{"formula": "Zr2TiC3", "sg": "P-3m1, no. 164", "case": "dilute Pt solute", "xc": "r2SCAN", "Pt solution enthalpy [eV]": 0.85, "dissolution energy of platinum at saturation [eV]": 2.19, "Pt impurity relaxation volume Ω_rel [Å^3]": 15.2}
{"formula": "ZrFe2Si2", "sg": "Pbcm, no. 57", "xc": "r2SCAN", "compression modulus [GPa]": 158}
{"formula": "TlCrO3", "sg": "Pnma, no. 62", "xc": "r²SCAN+U", "heat of formation [eV atom⁻¹]": -1.6}
{"formula": "ErFe2Si2", "sg": "I4/mmm", "xc": "r2SCAN", "heat of formation [eV atom⁻¹]": -0.6}